When ordered Cs0.75Na0.25Pb [Cmcm, orthorhombic] is calculated with HSEsol, the calculated band gap Eg is 0.84 eV.
We ran r2SCAN on TaCoNi2 [Pmmn] and found that its calculated density is 12.29 g/cm³, its E_compound − E_competing phases is 4 meV per atom, its cohesive energy is 5.76 eV atom⁻¹ and its total density of states (TDOS) at EF is 0.39 per eV per atom.
When Pr4CoSn8 [Pmm2, orthorhombic] is calculated with r2SCAN (remark: 4f moments left out), the net spin moment is 0.00 μB per atom.
When a (100)-oriented surface of chalcopyrite CdGeAs2 is calculated with r2SCAN+rVV10, the surface energy per unit area is 0.80 J/m².
When LiMgH3 [R3c, rhombohedral] is calculated with r2SCAN+rVV10, the net spin moment is 0.00 μB per atom.
We ran r2SCAN on a (102)-oriented surface of LaPdCuSi2 [I-4m2, tetragonal] and found that its surface energy per unit area is 1.35 J/m².
When ilmenite-type ZnTiO3 [R-3, rhombohedral] is calculated with r2SCAN, the calculated density is 5.20 g/cm³, the E_compound − E_competing phases is 9 meV per atom and the cohesive energy is 5.59 eV atom⁻¹. Measurements on ZnTiO3 (R-3) find a density of 5.12 g/cm³ (298 K).
When Fe2P3O10 [P21/m] is calculated with r2SCAN+U, the shear modulus μ is 47 GPa and the tensile modulus is 123 GPa.
When ordered HgSe0.75S0.25 [Pmn2_1, orthorhombic] is calculated with r2SCAN+rVV10, the calculated density is 7.91 g/cm³, the E_compound − E_competing phases is 34 meV per atom, the cohesive energy is 1.97 eV atom⁻¹ and the total density of states (TDOS) at EF is 0.01 per eV per atom.
When GaSiO3 [I4_1/a, tetragonal] is calculated with r2SCAN, the cell volume per atom is 15.8 Å³/atom.
We ran r2SCAN+rVV10 on Na6Zn(SO4)4·2H2O [P-1] and found that its K0 is 48 GPa.
When MgNi4O8 [R-3m] is calculated with r2SCAN+U, the stabilisation energy of spiral magnetic order with respect to the lowest-energy collinear order is 0.4 meV per magnetic atom.
When ordered Mg0.75Hg0.25Te [P-43m, cubic] is calculated with r2SCAN, the formation energy per atom is -0.84 eV atom⁻¹.
When ZrTaN [P4/nmm, tetragonal] is calculated with linear response in r2SCAN, the λep (r2SCAN) is 0.52.
When the (100) surface of ZrRhSb [F-43m] is calculated with r2SCAN, the surface energy per unit area is 1.78 J/m².
When rock-salt ScSe [Fm-3m] is calculated with the RPA on formation and cohesion (on r2SCAN's orbitals), the RPA atomization energy per atom is 4.90 eV atom⁻¹ and the RPA energy of formation ΔEf is -1.75 eV atom⁻¹.
When Co3Ru [P-6m2, hexagonal] is calculated with r2SCAN, the maximum local moment m_max is 1.94 μ_B, the saturation magnetic polarisation Js is 0.00 T, the Fermi-level spin polarization magnitude is 0.00 % and the min(E_non-FM) − EFM is -24 meV per magnetic atom.
When Nb21S8 [I4/m, tetragonal] is calculated with r2SCAN, the K0 is 192 GPa.
When MoRu3 [P-6m2] is calculated with r2SCAN, the cell volume per atom is 14.0 Å³/atom.
We ran r2SCAN on a (100)-oriented surface of Ru3Al2Si [Cmmm, orthorhombic] and found that its work function is 4.76 eV.
We ran r2SCAN on a (110)-oriented surface of WSi [P4/nmm, tetragonal] and found that its work function is 4.52 eV.
We ran r2SCAN on Na4Ti5O12 [P-3, trigonal] and found that its K0 is 147 GPa.
When LiBiCl4 [Cmmm, orthorhombic] is calculated with r2SCAN+rVV10, the net spin moment is 0.00 μB per atom.
When a (0001)-oriented surface of rosiaite-type SrSb2O6 is calculated with r2SCAN, the ionization potential is 4.98 eV.
When KCrF6 [R-3] is calculated with r2SCAN+U, the calculated minimum direct band gap is 0.83 eV.
We ran PBEsol+DMFT at 600 K with a fixed double counting on Y4Pd3Pb4 [R3, rhombohedral] (double counting: fixed, kelvin: 600) and found that its proportion of states on the magnetic ions at the poorer edge of the DMFT band gap, defined as 0 if the gap is absent or set by a broad band is 0.00 %.
When MnRhGe [Ima2, orthorhombic] is calculated with r2SCAN, the calculated density is 8.68 g/cm³, the E_compound − E_competing phases is -81 meV per atom, the cohesive energy is 4.71 eV atom⁻¹ and the total density of states (TDOS) at EF is 0.37 per eV per atom.
When CuCdGaS3 [Cm, monoclinic] is calculated with r2SCAN, the r2SCAN electronic dielectric constant is 6.92.
When In3AsP2 [Cc, monoclinic] is calculated with r2SCAN+rVV10, the calculated density is 5.06 g/cm³, the E_compound − E_competing phases is 2 meV per atom and the cohesive energy is 3.37 eV atom⁻¹.
We ran r2SCAN+rVV10 on a (112)-oriented surface of AgInI4 [I-4, tetragonal] and found that its surface energy per unit area is 0.19 J/m².
We ran r2SCAN+DMFT at 600 K with a fixed double counting, paramagnetic on Fe5Ga2Si [C2/m] (double counting: fixed, bands: r2scan, kelvin: 600) and found that its paramagnetic DMFT band gap is 0.0 eV, its largest dynamically screened local magnetic moment along a single axis in the paramagnetic phase (DMFT) is 2.08 μ_B and its largest unscreened (instantaneous) local moment along one axis within DMFT is 2.48 μ_B.
When ordered Sr0.8Ca0.2Cl2 [Immm, orthorhombic] is calculated with r2SCAN, the calculated density is 2.96 g/cm³, the E_compound − E_competing phases is 13 meV per atom and the cohesive energy is 4.30 eV atom⁻¹.